DFT-PBEsol gives GaMo2C (No. 187) a longitudinal acoustic velocity (polycrystalline average) of 6.750 km/s, a S-wave velocity of the polycrystalline material of 3.822 km/s and a ΘD (elastic) of 540.9 K.